Simulation summary

DFT-LDA run on InScY2N4 (R3m, no. 160), (0001) plane strained biaxially by -3.6% finished: me* = 0.34 mₑ
GGA-PBEsol run on GaInAl2O6 (P-6m2, no. 187) finished: me* = 0.25 mₑ